Simulation summary

- Hg₆S₂Te₃Se (No. 1): r²SCAN mean Te–neighbor distance (4 nearest neighbors) 2.835 Å
- Mg4TeS3 (Cm): HSE06 mean Te–neighbor distance (4 nearest neighbors) 2.706 Å, mean S–neighbor distance (4 nearest neighbors) 2.488 Å
- Mg₂Cd₂Zn₂Te₅Se (No. 6): r²SCAN mean Te–neighbor distance (4 nearest neighbors) 2.761 Å, mean Se–neighbor distance (4 nearest neighbors) 2.584 Å
- Cd₃STeSe (No. 8): GGA-PBEsol mean Te–neighbor distance (4 nearest neighbors) 2.770 Å, mean Se–neighbor distance (4 nearest neighbors) 2.630 Å
- MgCd₄Te₃S₂ (No. 8): r²SCAN mean Te–neighbor distance (4 nearest neighbors) 2.812 Å, mean S–neighbor distance (4 nearest neighbors) 2.568 Å
- Cs2Li2Cd2TeSe3 (C2): HSE06 mean Te–neighbor distance (4 nearest neighbors) 2.845 Å, mean Se–neighbor distance (4 nearest neighbors) 2.675 Å